formula  system  method  remark  HfF5 height at 144.4 fs relative to its initial position [angstrom]  HfF5 height at 170.65 fs relative to its initial position [angstrom]  HfF5 height at 196.11 fs relative to its initial position [angstrom]  HfF5 height at 224.36 fs relative to its initial position [angstrom]
initially bare amorphous HfO2, then modified (O replaced by 2 F: 7.5 per nm²)  recoil ejection of HfF5 from the surface, kick along the outward normal to the group HfF5 as a whole with ligands that it shared with its neighbours, which has 2 Hf-F and 4 F-Hf bonds to the surface and whose Hf lies 1.82 Å below the highest atom, 1.19 nm² cell at 0 K, one trajectory after a recoil of 16.5 eV  r²SCAN molecular dynamics  may be off, as the trajectory didn't conserve energy well; a learned potential made the glass  3.54  4.03  4.51  5.02